| Formula | Theory | Remark | Defect segregation energy with respect to bulk TiN (negative = bound) [eV] |
|---|---|---|---|
| diffusion of the pair of substitutional O and a vacancy on N sites along the Σ13 (510)[001] symmetric tilt grain boundary in rock-salt TiN | RPBE | not checked against measurements | -0.40 |